First-principles data

Q: What does ωB97X-D3(BJ) give for the transition state of the gas-phase abstraction Ni(tmeda)Cl2 + H → Ni(CH3N(CH3)CH2CHN(CH3)CH3)Cl2 + H2 (doublet path; tmeda: tetramethylethylenediamine) (remark: spin-contaminated)?
A: The C-H distance (breaking bond) is 1.95 Å, the C-H Mayer bond order (breaking bond) is 0.20, the H-H distance (forming bond) is 0.82 Å and the H-H Mayer bond order (forming bond) is 0.69.

Task: estimate the ωB97X-D3(BJ) result for the transition state of the gas-phase abstraction Mo(N(CH3)2)4 + OH → Mo(CH3NCH2)(N(CH3)2)3 + H2O (doublet PES) (remark: spin-contaminated).
Answer: C-H distance (breaking bond) 1.56 Å, C-H Mayer bond order (breaking bond) 0.43, O-H distance (forming bond) 1.11 Å and O-H Mayer bond order (forming bond) 0.61

Task: estimate the ωB97X-D3(BJ) result for the transition state of the gas-phase abstraction Al(CH3)3 + H → Al(CH2)(CH3)2 + H2 (doublet path).
Answer: C-H distance (breaking bond) 1.34 Å, C-H Mayer bond order (breaking bond) 0.49, H-H distance (forming bond) 0.97 Å and H-H Mayer bond order (forming bond) 0.45

Task: estimate the ωB97X-D3(BJ) result for the transition state of the gas-phase abstraction Ru(C2H5)Cp(CO)2 + H → Ru(CH3CH)Cp(CO)2 + H2 (doublet PES).
Answer: C-H distance (breaking bond) 1.32 Å, C-H Mayer bond order (breaking bond) 0.51, H-H distance (forming bond) 0.98 Å and H-H Mayer bond order (forming bond) 0.43

Q: What does ωB97X-D3(BJ) give for the transition state of the gas-phase abstraction Ir(EtCp)(cod) + OH → Ir(cyclo[CH2CH2CHCHCH2CHCHCH])(EtCp) + H2O (doublet path; cod: 1,5-cyclooctadiene)?
A: The C-H distance (breaking bond) is 1.18 Å, the C-H Mayer bond order (breaking bond) is 0.74, the O-H distance (forming bond) is 1.43 Å and the O-H Mayer bond order (forming bond) is 0.28.

Task: estimate the ωB97X-D3(BJ) result for the gas-phase reaction Hf(CH3)2Cp2 + Si(O)(OSiH3)3 → Hf(CH2)(CH3)Cp2 + Si(OH)(OSiH3)3 (second reactant: a molecular model of a non-bridging oxygen, which is an Si-O radical; surface modeled: silica).
Answer: C-H distance (reacting bond in the first reactant) 1.10 Å, C-H Mayer bond order (reacting bond in the first reactant) 0.93, Hirshfeld charge on the Hf in the first reactant 0.53 e and Hirshfeld charge on the C at the reaction site in the first reactant -0.32 e

Q: What does ωB97X-D3(BJ) give for gaseous CH2F2⁺ (doublet, cation of: difluoromethane)?
A: The C-H distance (center to ligand) is 1.173 Å, the C-F distance (center to ligand) is 1.277 Å, the F-C-F angle is 116 degrees, the F-C-H angle is 112 degrees and the H-C-H angle is 88 degrees.

Task: estimate the ωB97X-D3(BJ) result for the gas-phase abstraction Ir(EtCp)(cod) + OH → Ir(cyclo[C(CH2CH2)CHCHCHCH])(cod) + H2O (cod: 1,5-cyclooctadiene).
Answer: C-H distance (reacting bond in the first reactant) 1.10 Å, C-H Mayer bond order (reacting bond in the first reactant) 0.97, Hirshfeld charge on the Ir in the first reactant 0.19 e and Hirshfeld charge on the C at the reaction site in the first reactant -0.12 e

Task: estimate the PBE0-D3(BJ) result for gaseous CH3C(CH3)C(CH3)CH3.
Answer: C-H distance 1.09 Å, shortest C-C distance 1.340 Å and longest C-C distance 1.50 Å

Task: estimate the ωB97X-D3(BJ) result for the reactant complex of the gas-phase abstraction Ir(acac)(cod) + H → Ir(CH3C(O)CHC(CH2)O)(cod) + H2 (doublet; acac: acetylacetonate, cod: 1,5-cyclooctadiene).
Answer: C-H distance (bond that the reaction breaks) 1.10 Å, C-H Mayer bond order (bond that the reaction breaks) 0.95, H-H distance (bond that the reaction forms) 4.44 Å and H-H Mayer bond order (bond that the reaction forms) 0.00

Q: What does ωB97X-D3(BJ) give for an intermediate of the gas-phase oxidative addition Ir(acac)(CO) + CH4 → IrH(acac)(CH3)(CO) (singlet, with both the old and the new bonds; acac: acetylacetonate)?
A: The C-H distance (bond that the reaction breaks) is 1.19 Å, the C-H Mayer bond order (bond that the reaction breaks) is 0.69, the Ir-C distance (bond that the reaction forms) is 2.34 Å, the Ir-C Mayer bond order (bond that the reaction forms) is 0.36, the Ir-H distance (bond that the reaction forms) is 1.75 Å and the Ir-H Mayer bond order (bond that the reaction forms) is 0.35.

Q: What does ωB97X-D3(BJ) give for the product complex of the gas-phase reaction Si(CH3)2(N(CH3)2)2 + Si(O)(OSiH3)3 → Si(CH2)(CH3)(N(CH3)2)2 + Si(OH)(OSiH3)3 (doublet; second reactant: a molecular model of a non-bridging oxygen, which is an Si-O radical; surface modeled: silica)?
A: The C-H distance (bond that the reaction breaks) is 3.22 Å, the C-H Mayer bond order (bond that the reaction breaks) is 0.00, the O-H distance (bond that the reaction forms) is 1.00 Å and the O-H Mayer bond order (bond that the reaction forms) is 0.85.

Task: estimate the ωB97X-D3(BJ) result for the gas-phase abstraction Ru(CH2CHCHCH2)(PhEt) + Cl → Ru(cyclo[C(CHCH3)CHCHCHCHCH])(CH2CHCHCH2) + HCl (PhEt: ethylbenzene).
Answer: C-H distance (reacting bond in the first reactant) 1.10 Å, C-H Mayer bond order (reacting bond in the first reactant) 0.94, Hirshfeld charge on the Ru in the first reactant 0.32 e and Hirshfeld charge on the C at the reaction site in the first reactant -0.07 e

Q: What does PBE0-D3(BJ) give for gaseous CHCCCH?
A: The C-H distance is 1.06 Å, the shortest C-C distance is 1.200 Å and the longest C-C distance is 1.36 Å.

Task: estimate the ωB97X-D3(BJ) result for gaseous CHCl2Br⁺ (doublet, cation of: bromodichloromethane).
Answer: C-H distance 1.086 Å, shortest C-Cl distance (center to ligand) 1.692 Å, longest C-Cl distance (center to ligand) 1.766 Å, C-Br distance 1.967 Å, smallest Br-C-Cl angle 89 degrees and largest Br-C-Cl angle 115 degrees

Q: What does ωB97X-D3(BJ) give for the transition state of the gas-phase abstraction Ni(dmap)2 + H → Ni(CH3N(CH3)CH2CH(CH2)O)(dmap) + H2 (doublet path; dmap: 1-dimethylamino-2-propoxide) (remark: spin-contaminated)?
A: The C-H distance (breaking bond) is 1.41 Å, the C-H Mayer bond order (breaking bond) is 0.42, the H-H distance (forming bond) is 0.92 Å and the H-H Mayer bond order (forming bond) is 0.56.

Task: estimate the ωB97X-D3(BJ) result for gaseous HCN (name: hydrogen cyanide).
Answer: C-H distance 1.069 Å, C-N distance 1.146 Å and H-C-N angle 180 degrees

Task: estimate the ωB97X-D3(BJ) result for the gas-phase abstraction Ni(acac)2 + CH3 → Ni(CH3C(O)CHC(CH2)O)(acac) + CH4 (acac: acetylacetonate) (remark: a ground state's spin is unsure).
Answer: C-H distance (reacting bond in the first reactant) 1.10 Å, C-H Mayer bond order (reacting bond in the first reactant) 0.96, Hirshfeld charge on the Ni in the first reactant 0.42 e and Hirshfeld charge on the C at the reaction site in the first reactant -0.12 e